Computed values

At the HSE06 on r²SCAN geometries level, an O atom (bonded to 1 In, 1 Ga and 2 Zn; 3.94 Å from the defect) at interstitial H (charge -1; as H on metal; nearest metals Zn at 1.6 Å, Zn at 1.7 Å, Ga at 2.7 Å, Zn at 3.1 Å and In at 3.1 Å) in a-InGaZnO4 (low density, 5.24 g/cc) (remark: such values missed their lab check; a learned potential made the glass; usually not the lowest form at this charge) shows an electric quadrupole coupling constant C_Q of the O-17 nucleus of 2.44 MHz. According to HSE06 on r²SCAN geometries, an O atom (bonded to 1 In and 2 Zn at 1.89 to 2.09 Å) in amorphous In-Ga-Zn oxide (In:Ga:Zn = 5:1:6) (defect-free, quenched sample 3) (remark: such values missed their lab check; a learned potential made the glass) has an electric quadrupole coupling constant C_Q of the O-17 nucleus of 5.03 MHz. According to HSE06 on r²SCAN geometries, an O atom (bonded to 3 In and 1 Zn; 2.86 Å from the defect) at an O vacancy (charge +2; the missing O was bonded to 3 In and 1 Ga; nearest metals Ga at 2.1 Å, In at 2.5 Å, In at 2.5 Å, In at 2.7 Å and In at 3.3 Å) in amorphous 3:1:1 indium-gallium-zinc oxide (remark: such values missed their lab check; a learned potential made the glass) has an electric quadrupole coupling constant C_Q of the O-17 nucleus of 2.21 MHz. At the HSE06 on r²SCAN geometries level, an O atom (bonded to 2 In and 2 Ga; to 1 In and 2 Ga without the defect; 3.10 Å from the defect) at an O vacancy holding one H (charge +1; as H on metal; the missing O was bonded to 1 In and 2 Ga; nearest metals Ga at 1.9 Å, In at 2.0 Å, Ga at 2.9 Å, In at 3.1 Å and Zn at 3.3 Å) in amorphous 1:2:1 indium-gallium-zinc oxide (remark: such values missed their lab check; a learned potential made the glass; includes a lasting rearrangement of the glass) shows an electric quadrupole coupling constant C_Q of the O-17 nucleus of 3.07 MHz. According to HSE06 on r²SCAN geometries, an O atom (bonded to 2 In and 2 Zn; 3.78 Å from the defect) at an O vacancy holding two H (charge 0; as two H on metals; the missing O was bonded to 2 In and 2 Zn; nearest metals Zn at 2.0 Å, In at 2.1 Å, In at 2.2 Å, Zn at 2.5 Å and Zn at 3.4 Å) in amorphous 2:1:1 indium-gallium-zinc oxide (remark: such values missed their lab check; a learned potential made the glass) has an electric quadrupole coupling constant C_Q of the O-17 nucleus of -2.93 MHz. At the HSE06 on r²SCAN geometries level, an O atom (bonded to 1 Ga and 2 Zn; to 1 In, 1 Ga and 2 Zn without the defect; 3.74 Å from the defect) at interstitial H (charge -1; as a hydroxyl; nearest metals Ga at 2.4 Å, Zn at 2.6 Å, In at 2.7 Å, In at 2.7 Å and Zn at 3.0 Å) in amorphous 1:3:6 indium-gallium-zinc oxide (remark: such values missed their lab check; a learned potential made the glass; metals trap two of the electrons, and in HSE06 such forms are almost never as stable as charge +1) shows an electric quadrupole coupling constant C_Q of the O-17 nucleus of 5.37 MHz. At the r²SCAN with semicore states level, an O atom (bonded to 3 In and 1 Ga at 1.84 to 2.34 Å) in amorphous 2:2:1 indium-gallium-zinc oxide (defect-free, quenched sample 7) (remark: such values missed their lab check; a learned potential made the glass) shows an electric quadrupole coupling constant C_Q of the O-17 nucleus of -2.40 MHz. At the r²SCAN level, an O atom (bonded to 2 Ga and 1 Zn at 1.88 to 1.99 Å) in amorphous 2:1:2 indium-gallium-zinc oxide (defect-free, quenched sample 1) (remark: such values missed their lab check; a learned potential made the glass) shows an electric quadrupole coupling constant C_Q of the O-17 nucleus of 4.53 MHz and a quadrupolar asymmetry parameter ηQ of 0.19. At the LAK on r²SCAN geometries level, an O atom (bonded to 2 In and 1 Zn; 2.75 Å from the defect) at interstitial H (charge -1; as H on metal; nearest metals In at 1.8 Å, In at 2.1 Å, In at 2.9 Å, In at 2.9 Å and In at 3.2 Å) in amorphous 10:1:1 indium-gallium-zinc oxide (remark: such values missed their lab check; a learned potential made the glass; usually not the lowest form at this charge) shows an electric quadrupole coupling constant C_Q of the O-17 nucleus of 4.20 MHz.